Computed values

## Na2YAgI2Br4 [P1]
DFT-PBEsol results
remark: doubtful: the cell and its end members may not have kept one structure
Na2YAgI6–Na2YAgBr6 mixing energy (R3 endmembers as reference): -2.995 meV/atom